Computed values

Q: What does r2SCAN+SOC give for Ag9AuSn4 in P-1 (closely spaced dopants)?
A: The density of states within about 0.4 eV of the Fermi energy is 0.297 states/eV per atom.

Q: What does r2SCAN meta-GGA give for ordered Hg0.5Zn0.5Te in C222?
A: The computed largest gap near EF is 0.540 eV and the computed HOMO-LUMO energy gap ΔEHL is 0.540 eV.

Q: What does SevenNet-l3i5 (machine-learned potential) give for Ag3GeMg4 in R-3m?
A: The elastic stiffness coefficient c44 is 8.78 GPa, the Poisson's ratio νH in the Hill approximation is 0.431, the longitudinal sound velocity vl (polycrystalline) is 3.739 km/s, the polycrystalline shear wave velocity is 1.299 km/s and the Debye temperature (elastic) is 165.2 K.

Q: What does HSE06 hybrid DFT give for Ge2LaNi2Zr(11-20) in P-3m1 (8.3 Å thick film) (remark: doubtful: it includes the strain energy of another functional's geometry)?
A: The surface energy σ is 1.7 J/m^2.

Q: What does r2SCAN meta-GGA give for Ni4Si2Zr3(10-10) in P-62m (10.9 Å thick film)?
A: The electron work function is 3.8 eV.

Task: estimate the PET-MAD-S 1.6 (machine-learned potential) result for AsNa6PS8 in Pm.
Answer: mean atomic volume 26 Å3/atom

Task: estimate the DFT (PBEsol) result for the (100) surface of Zr4NbN4 in I4/m (7.1 Å film).
Answer: computed E_gap 0.0 eV

Q: What does vdW-DF3-opt2 give for Sc2HfPd3Ge3 in Amm2?
A: The density of states within about 0.4 eV of the Fermi energy is 0.555 states/eV per atom.

Q: What does HISS give for the (100) surface of Ag4Cu3 in I4mm (4.2 Å film) (remark: doubtful: it includes the strain energy of another functional's geometry)?
A: The surface energy σ is 1.1 J/m^2.

Q: What does DFT-LDA give for CdMgSSe(11-20) in P3m1 (4.2 Å thick film)?
A: The electron affinity χ is 3.8 eV.

Q: What does DFT (PBEsol) give for the Nb_{W} defect in CuO4W in P21/c (substituted fraction x = 1/4) (remark: not the ground state; doubtful: the moment doesn't fit the electron count, so bands are partly filled on this k-mesh)?
A: The density of states within about 0.4 eV of the Fermi energy is 0.345 states/eV per atom, the spin polarisation near the Fermi level is 2.22 %, the net magnetic moment of the simulation cell (spin only) is 2.657 μ_B and the maximum spin magnetic moment on a single atom is 0.495 μ_B.

Task: estimate the DFT (PBEsol) result for O5Ti4(0 0 1) in I4/m (8.3 Å thick film).
Answer: computed E_gap 0.0 eV